1. orthorhombic Ti₂Pd₂InSb in Fdd2, neutral Tiᵢ, 24-site supercell: r²SCAN (remark: doubtful: the moment doesn't fit the electron count, so bands are partly filled on this k-mesh) calculated gap between filled and empty levels 0.000 eV
2. BeHg3Se2Te2 in Pmm2, neutral Be vacancy, 32-atom cell: WC calculated gap between filled and empty levels 0.000 eV
3. trigonal Sn₅S₈Se₂ in P-3m1, Cl_S (site 3 of 4), substituted fraction x = 1/24: LDA calculated gap between filled and empty levels 0.000 eV
4. tetragonal RhSbO₄ in I4₁md, neutral Hᵢ, 24-site supercell: rev-vdW-DF2 calculated gap between filled and empty levels 0.000 eV
5. trigonal CdHgS₂ in P3m1: GGA-PBEsol calculated gap between filled and empty levels 0.126 eV
6. monoclinic KH₃Cu₂P₂O₈F₂ in C2/m, neutral V_H (1-fold site), 36-site supercell: HSE calculated gap between filled and empty levels 0.630 eV, net spin moment of the cell 3 μB, largest spin moment on one atom 0.796 μB
7. Sn3Ge3Si10 in Cm: vdW-DF2 calculated gap between filled and empty levels 0.175 eV
8. orthorhombic Cu₂GeSe₃ in Cmc2₁, Cl_Se (next to 3 Cu and 1 Ge), substituted fraction x = 1/18: r²SCAN calculated gap between filled and empty levels 0.000 eV
9. triclinic La₂Si₂O₇ in P1, F_O (site 11 of 14), substituted fraction x = 1/28: GGA-PBEsol calculated gap between filled and empty levels 0.000 eV
10. TiVO3 in R32, neutral Ti-on-V antisite, 40-atom cell: r²SCAN calculated gap between filled and empty levels 0.000 eV
11. In5Ga3Se8 in Pm, neutral Ga vacancy (site 1 of 3), 32-atom cell: r2SCAN+D3(BJ) calculated gap between filled and empty levels 0.000 eV
12. In4Al3P3As4 in Cm, Si substituting for Al (site 2 of 3), 1 in 9: HSE calculated gap between filled and empty levels 0.000 eV
13. trigonal KNaCu₂Te₂ in P-3m1, Bi_Te, substituted fraction x = 1/8: PBEsol+D3(BJ) calculated gap between filled and empty levels 0.000 eV
14. monoclinic In₅Al₃Sb₈ in Cm, neutral V_In (site 1 of 5), 48-site supercell: GGA-PBEsol (remark: doubtful: the moment doesn't fit the electron count, so bands are partly filled on this k-mesh) calculated gap between filled and empty levels 0.000 eV
15. triclinic HfTiS₃Se in P-1, vanadium-on-hafnium substitution (site 1 of 2), substituted fraction x = 1/4: HSE06+D3(BJ) (remark: doubtful: the moment doesn't fit the electron count, so bands are partly filled on this k-mesh) calculated gap between filled and empty levels 0.000 eV, net spin moment of the cell 1.5 μB, largest spin moment on one atom 1.544 μB
16. tetragonal PdFeCl₄ in I-4: LDA calculated gap between filled and empty levels 0.000 eV